Simulation summary

r2SCAN+rVV10 predicts that one H2O molecule in amorphous Y2Si2O7 (at one cell's lowest site, centred 2.19 Å from the nearest atom of the undisturbed glass, closest contact H to O 1.23 Å, at rest) (remark: a learned potential made the glass; for the intact gas, which may also react with the glass) has a 7th highest harmonic frequency of the guest (host atoms fixed) of 540 cm-1, a 8th highest harmonic frequency of the guest (host atoms fixed) of 320 cm-1 and a 9th highest harmonic frequency of the guest (host atoms fixed) of 260 cm-1. r2SCAN+rVV10 predicts that one Ar atom in La2Si2O7 (amorphous) (static geometry at the minimum-energy site of one simulation cell, centre 1.57 Å from the closest atom of the guest-free glass, closest contact Ar···O = 3.03 Å) (remark: a learned potential made the glass; bonds of the glass change) has a highest harmonic frequency from the guest-only partial Hessian of 140 cm-1, a 2nd highest harmonic eigenfrequency of the guest with the glass immobilised of 120 cm-1 and a harmonic vibrational frequency of the guest's 3rd highest mode with the glass atoms frozen of 110 cm-1. r2SCAN+rVV10 predicts that one HCl molecule in regular-density glassy SiO2 (structure created by bond switching) (at one cell's bottleneck, in a ring of 7 Si and 7 O atoms, centred 2.27 Å from the nearest atom of the undisturbed glass, closest contact H to O 1.92 Å, at the transition state) (remark: the glass is a bond-switching model; the top is approximate, as no saddle converged) has a highest harmonic frequency from the guest-only partial Hessian of 2840 cm-1, a 2nd highest harmonic eigenfrequency of the guest with the glass immobilised of 480 cm-1, a harmonic vibrational frequency of the guest's 3rd highest mode with the glass atoms frozen of 430 cm-1, a 4th highest harmonic frequency of the guest (host atoms fixed) of 250 cm-1 and a 5th highest harmonic frequency of the guest (host atoms fixed) of 210 cm-1. r2SCAN+rVV10 gives one Ar atom in amorphous TiSi2O6 (at one cell's bottleneck, in a ring of 3 Ti, 3 Si and 6 O atoms, centred 2.11 Å from the nearest atom of the undisturbed glass, closest contact Ar to O 2.64 Å, at the transition state) (remark: a learned potential made the glass) a highest harmonic frequency from the guest-only partial Hessian of 250 cm-1 and a 2nd highest harmonic eigenfrequency of the guest with the glass immobilised of 210 cm-1. r2SCAN+rVV10 predicts that one N2 molecule in As2Se3 (amorphous) (at the TS, bottleneck of one cell, d(center–nearest atom) = 2.2 Å in the unperturbed host, guest–host d_min = 2.96 Å for N···As) (remark: a learned potential made the glass; a lower path may be missing) has a highest harmonic frequency from the guest-only partial Hessian of 2430 cm-1, a 2nd highest harmonic eigenfrequency of the guest with the glass immobilised of 200 cm-1, a harmonic vibrational frequency of the guest's 3rd highest mode with the glass atoms frozen of 180 cm-1, a 4th highest harmonic frequency of the guest (host atoms fixed) of 160 cm-1 and a 5th highest harmonic frequency of the guest (host atoms fixed) of 90 cm-1. r2SCAN+rVV10 predicts that one H2 molecule in ZrSiO4 (amorphous) (at one cell's bottleneck, in a ring of 3 Zr, 2 Si and 5 O atoms, centred 1.6 Å from the nearest atom of the undisturbed glass, closest contact H to O 1.98 Å, at the transition state) (remark: a learned potential made the glass; bonds of the glass change) has a highest harmonic frequency from the guest-only partial Hessian of 4460 cm-1, a 2nd highest harmonic eigenfrequency of the guest with the glass immobilised of 880 cm-1, a harmonic vibrational frequency of the guest's 3rd highest mode with the glass atoms frozen of 800 cm-1, a 4th highest harmonic frequency of the guest (host atoms fixed) of 610 cm-1 and a 5th highest harmonic frequency of the guest (host atoms fixed) of 260 cm-1. r2SCAN+rVV10 predicts that one Kr atom in hydrogenated amorphous Si network (H12Si108) in which 10% of the atoms are H (static geometry at the minimum-energy site of one simulation cell, centre 2.57 Å from the closest atom of the guest-free glass, closest contact Kr···H = 2.68 Å) (remark: a learned potential made the glass) has a highest harmonic frequency from the guest-only partial Hessian of 80 cm-1, a 2nd highest harmonic eigenfrequency of the guest with the glass immobilised of 60 cm-1 and a harmonic vibrational frequency of the guest's 3rd highest mode with the glass atoms frozen of 40 cm-1. r2SCAN+rVV10 gives one H2 molecule in silicon-rich hydrogenated amorphous silicon nitride (SiN:H) with 13% H (modelled as Si52N56H16) (at one cell's lowest site, centred 2.18 Å from the nearest atom of the undisturbed glass, closest contact H to H 2.05 Å, at rest) (remark: the glass is a bond-switching model) a highest harmonic frequency from the guest-only partial Hessian of 4310 cm-1, a 2nd highest harmonic eigenfrequency of the guest with the glass immobilised of 440 cm-1, a harmonic vibrational frequency of the guest's 3rd highest mode with the glass atoms frozen of 350 cm-1, a 4th highest harmonic frequency of the guest (host atoms fixed) of 340 cm-1, a 5th highest harmonic frequency of the guest (host atoms fixed) of 320 cm-1 and a 6th highest harmonic frequency of the guest (host atoms fixed) of 180 cm-1. r2SCAN+rVV10 predicts that one Ne atom in amorphous MgAl2O4 (at one cell's bottleneck, in a ring of 4 Al, 1 Mg and 5 O atoms, centred 1.38 Å from the nearest atom of the undisturbed glass, closest contact Ne to O 2.18 Å, at the transition state) (remark: a learned potential made the glass; bonds of the glass change) has a highest harmonic frequency from the guest-only partial Hessian of 440 cm-1 and a 2nd highest harmonic eigenfrequency of the guest with the glass immobilised of 280 cm-1. r2SCAN+rVV10 gives one H2 molecule in In2O3 (amorphous) (static geometry at the minimum-energy site of one simulation cell, centre 2.06 Å from the closest atom of the guest-free glass, closest contact H···O = 1.80 Å) (remark: a learned potential made the glass; for the intact gas, which may also react with the glass) a highest harmonic frequency from the guest-only partial Hessian of 3720 cm-1, a 2nd highest harmonic eigenfrequency of the guest with the glass immobilised of 820 cm-1, a harmonic vibrational frequency of the guest's 3rd highest mode with the glass atoms frozen of 700 cm-1, a 4th highest harmonic frequency of the guest (host atoms fixed) of 590 cm-1, a 5th highest harmonic frequency of the guest (host atoms fixed) of 410 cm-1 and a 6th highest harmonic frequency of the guest (host atoms fixed) of 200 cm-1. r2SCAN+rVV10 predicts that one Ar atom in amorphous MgSiO3 (at one cell's bottleneck, in a ring of 3 Mg, 3 Si and 6 O atoms, centred 1.05 Å from the nearest atom of the undisturbed glass, closest contact Ar to Mg 2.29 Å, at the transition state) (remark: a learned potential made the glass; bonds of the glass change; a lower path may be missing) has a highest harmonic frequency from the guest-only partial Hessian of 340 cm-1 and a 2nd highest harmonic eigenfrequency of the guest with the glass immobilised of 230 cm-1. r2SCAN+rVV10 gives one N2 molecule in LaAlO3 (amorphous) (static geometry at the minimum-energy site of one simulation cell, centre 2.39 Å from the closest atom of the guest-free glass, closest contact N···Al = 2.25 Å) (remark: a learned potential made the glass; bonds of the glass change) a highest harmonic frequency from the guest-only partial Hessian of 2450 cm-1, a 2nd highest harmonic eigenfrequency of the guest with the glass immobilised of 310 cm-1, a harmonic vibrational frequency of the guest's 3rd highest mode with the glass atoms frozen of 200 cm-1, a 4th highest harmonic frequency of the guest (host atoms fixed) of 200 cm-1, a 5th highest harmonic frequency of the guest (host atoms fixed) of 180 cm-1 and a 6th highest harmonic frequency of the guest (host atoms fixed) of 150 cm-1. r2SCAN+rVV10 gives one H2O molecule in borosilicate glass with a 4:15 molar ratio of boron to silicon (model composition Si30B8O72) (static geometry at the minimum-energy site of one simulation cell, centre 2.08 Å from the closest atom of the guest-free glass, closest contact O···B = 1.71 Å) (remark: the glass is a bond-switching model) a 7th highest harmonic frequency of the guest (host atoms fixed) of 370 cm-1, a 8th highest harmonic frequency of the guest (host atoms fixed) of 260 cm-1 and a 9th highest harmonic frequency of the guest (host atoms fixed) of 220 cm-1.